## α-cristobalite SiO₂(101) surface with 4.9 single silanol groups per nm², band of the rock of CH3 bonded to C (the highest in wavenumber of 3 such; one mode per cell) at the reacting site after the step O-SiMe3* + AlMe2(OiPr) → O-AlMe(OiPr)* + SiMe4 (earlier: SiMe3(NMe2) binds at O-H and loses NMe2 as HNMe2), in-plane cell area of 1.6 nm²
DFT (PBEsol) results
remark: not checked against measurements; the product may have lower forms
IR band intensity per simulation cell (electric field along the surface normal): 0.2 km/mol